DFT results

InGaZnO4 (amorphous, quench rate = 3 K/ps), Zn atom (bonded to 4 O; 3.48 Å from the defect) at an O vacancy holding one H (charge -1; as H on metal; the missing O was bonded to 1 In, 1 Ga and 2 Zn; nearest metals Zn at 1.6 Å, Zn at 1.9 Å, Ga at 2.2 Å, In at 2.6 Å and Ga at 3.0 Å) by r2SCAN (remark: not checked against measurements; a learned potential made the glass; metals trap two of the electrons, and in HSE06 such forms are almost never as stable as charge +1; without the cell's charged background, about 0.2 eV higher per unit of positive charge; with the core hole its sign may differ) -> Zn 1s binding energy shift in the initial-state approximation, relative to the Zn mean in the pristine film 0.27 eV, Zn 1s BE shift (initial state only, same atom, defective minus pristine) 0.21 eV
amorphous In-Ga-Zn-O (In:Ga:Zn = 1:1:4), Zn atom (bonded to 5 O; to 4 O without the defect; 3.84 Å from the defect) at an O vacancy (charge 0; the missing O was bonded to 1 In, 1 Ga and 1 Zn; nearest metals Ga at 1.4 Å, Zn at 1.5 Å, In at 2.8 Å, Ga at 3.3 Å and Zn at 3.5 Å) by r2SCAN (remark: not checked against measurements; a learned potential made the glass; with the core hole its sign may differ) -> Zn 1s binding energy shift in the initial-state approximation, relative to the Zn mean in the pristine film 0.11 eV, Zn 1s BE shift (initial state only, same atom, defective minus pristine) -0.28 eV
amorphous In-Ga-Zn-O (In:Ga:Zn = 1:3:2), Zn atom (neighbours O at 1.92, 1.96 and 1.98 Å; H at 1.76 Å; nearest metal Ga at 2.96 Å; 1.76 Å from the defect) at interstitial H (charge -1; as H on metal; nearest metals Zn at 1.8 Å, In at 1.8 Å, Ga at 2.6 Å, Zn at 2.9 Å and Zn at 3.0 Å) by r2SCAN (remark: not checked against measurements; a learned potential made the glass; usually not the lowest form at this charge; without the cell's charged background, about 0.2 eV higher per unit of positive charge; with the core hole its sign may differ) -> Zn 1s binding energy shift in the initial-state approximation, relative to the Zn mean in the pristine film 0.19 eV, Zn 1s BE shift (initial state only, same atom, defective minus pristine) 0.41 eV